Calculated properties

WSSe (Pmma), sheet, 1-layer slab; HSE06+D3(BJ); ionization potential 5.75 eV
HfNiGe (hafnium nickel germanide) (Pnma), (010)-oriented surface, 3.8 Å thick film; HSE06; ionization potential 4.49 eV
KLiZnO₂ (potassium lithium zinc oxide) (C2/m), (110)-oriented surface, 9.4 Å thick film; OFR2; ionization potential 3.55 eV
Ca4GeS5 (I4), (100) surface, 13.3 Å film; HSE06; ionization potential 4.75 eV